Calculations on Mn3Si (space group No. 221) (in the Ni3Si lattice) with LDA yield a net magnetization of 1.01 Bohr magnetons per atom.
With AM05, we obtain for NbP (space group No. 187) a V/N of 15.5 Å³ per atom.
With PBE0, we obtain for ZrTi3O8 (space group Cmmm) (+4.5% shear strain between [100] and [010]) a calculated energy band gap of 4.32 eV.
Calculations on ZrHfGe2O8 (space group No. 119) with SevenNet-l3i5 (machine-learned potential) yield a lowest zone-center optical phonon frequency (negative if imaginary) of 123.3 1/cm.
Calculations on InGaPAs (space group P3m1) (-1.2% biaxial strain in the (0001) plane) with LDA yield a V/N of 23.1 Å³ per atom.
Calculations on PbHfSr2O6 (space group No. 38) (in the Sr2HfTiO6 lattice) with PBEsol yield a calculated energy band gap of 1.66 eV.
Calculations on ordered In0.125Al0.875N (space group No. 8) with PBEsol yield a mass per unit volume of 3.916 g/cm^3, a mean NN distance of 1.902 Å, a lattice constant a of 10.17 Å, a lattice constant b of 6.328 Å, a lattice parameter c of 5.478 Å and a β angle of the conventional unit cell of 90.14 deg.
Calculations on NaCl-type SnS (in the SnSe lattice) with r2SCAN yield a longitudinal wave velocity of the polycrystalline aggregate of 3.997 km s⁻¹, an isotropic aggregate V_S of 2.432 km s⁻¹ and a Θ_D (elastic) of 265.9 K. Measurements on unstrained SnS (Pnma) find a longitudinal speed of sound of 3715 m/s (ultrasonic pulse echo) and a transverse speed of sound of 1.701 km/s (ultrasonic pulse echo). Measurements on unstrained SnS (orthorhombic layer, Pnma) find a Debye temperature of 300 K (calorimetric, three-dimensional Debye fit over narrow temperature range).